{"formula": "VS", "sg": "Imm2, orthorhombic", "xc": "r2SCAN", "largest site-resolved magnetic moment [Bohr magnetons]": 2.42, "magnetization [T]": 1.00}
{"formula": "Mg3AlV8O16", "sg": "P-4m2, tetragonal", "xc": "r2SCAN", "largest site-resolved magnetic moment [Bohr magnetons]": 1.64, "magnetization [T]": 0.20, "energy by which FM order is favored over the best competing order [meV per magnetic atom]": -57}
{"formula": "NaSc9N9", "sg": "P4/mmm", "xc": "r2SCAN", "remark": "the magnetic order is undecided", "largest site-resolved magnetic moment [Bohr magnetons]": 0.06, "magnetization [T]": 0.04, "unsigned degree of spin polarisation at E_F [%]": 34}
{"formula": "NbWO5", "sg": "C2/c, monoclinic", "xc": "r2SCAN+U", "largest site-resolved magnetic moment [Bohr magnetons]": 0.42, "magnetization [T]": 0.00, "energy by which FM order is favored over the best competing order [meV per magnetic atom]": -1}
{"formula": "MgNiScTaO6", "sg": "R3, rhombohedral", "xc": "r2SCAN+U", "largest site-resolved magnetic moment [Bohr magnetons]": 1.70, "magnetization [T]": 0.00, "energy by which FM order is favored over the best competing order [meV per magnetic atom]": -2}
{"formula": "Mn4Fe8Ru2Si4Bi5", "sg": "Cmmm", "xc": "r2SCAN", "largest site-resolved magnetic moment [Bohr magnetons]": 3.43, "magnetization [T]": 1.10, "unsigned degree of spin polarisation at E_F [%]": 37, "energy by which FM order is favored over the best competing order [meV per magnetic atom]": 33}
{"formula": "Cu2Mn3O8", "sg": "C2/m, monoclinic", "xc": "r2SCAN+U", "remark": "the magnetic order is undecided", "largest site-resolved magnetic moment [Bohr magnetons]": 2.62, "magnetization [T]": 0.00}
{"formula": "Ni2Ir5Au2", "sg": "P-3m1, trigonal", "xc": "r2SCAN", "remark": "the magnetic order is undecided", "largest site-resolved magnetic moment [Bohr magnetons]": 0.71, "magnetization [T]": 0.00, "unsigned degree of spin polarisation at E_F [%]": 0.00, "energy by which FM order is favored over the best competing order [meV per magnetic atom]": -1}
{"formula": "GeW8Se7S8", "sg": "P3m1, trigonal", "xc": "r2SCAN+D4", "remark": "the magnetic order is undecided", "largest site-resolved magnetic moment [Bohr magnetons]": 0.22, "magnetization [T]": 0.00, "energy by which FM order is favored over the best competing order [meV per magnetic atom]": -3}
{"formula": "ScFePd2", "sg": "I4/mmm", "xc": "r2SCAN", "remark": "the magnetic order is undecided", "largest site-resolved magnetic moment [Bohr magnetons]": 3.26, "magnetization [T]": 0.61, "unsigned degree of spin polarisation at E_F [%]": 34}
{"formula": "Sr3GdSn12O15N", "sg": "P3, trigonal", "xc": "r2SCAN", "remark": "the magnetic order is undecided", "largest site-resolved magnetic moment [Bohr magnetons]": 6.86, "magnetization [T]": 0.14, "energy by which FM order is favored over the best competing order [meV per magnetic atom]": 0.0}
{"formula": "MoO(OH)", "sg": "I4/m, tetragonal", "xc": "r2SCAN+U", "largest site-resolved magnetic moment [Bohr magnetons]": 1.61, "magnetization [T]": 0.00, "energy by which FM order is favored over the best competing order [meV per magnetic atom]": -29}
{"formula": "V3AsN", "sg": "Cmcm, orthorhombic", "xc": "r2SCAN", "largest site-resolved magnetic moment [Bohr magnetons]": 0.93, "magnetization [T]": 0.00, "unsigned degree of spin polarisation at E_F [%]": 0.00, "energy by which FM order is favored over the best competing order [meV per magnetic atom]": -15}
{"formula": "RbFe6Co14Ga10", "sg": "P-4m2, tetragonal", "xc": "r2SCAN", "remark": "the magnetic order is undecided", "largest site-resolved magnetic moment [Bohr magnetons]": 2.98, "magnetization [T]": 0.95, "unsigned degree of spin polarisation at E_F [%]": 9, "energy by which FM order is favored over the best competing order [meV per magnetic atom]": 0.0}
{"formula": "CrRhO3", "sg": "R-3, rhombohedral", "xc": "r2SCANh", "largest site-resolved magnetic moment [Bohr magnetons]": 2.40, "magnetization [T]": 0.00, "energy by which FM order is favored over the best competing order [meV per magnetic atom]": -20}
{"formula": "Mg8TiHg7", "sg": "P4/mmm, tetragonal", "xc": "r2SCAN", "largest site-resolved magnetic moment [Bohr magnetons]": 1.48, "magnetization [T]": 0.00, "unsigned degree of spin polarisation at E_F [%]": 0.00, "energy by which FM order is favored over the best competing order [meV per magnetic atom]": -68}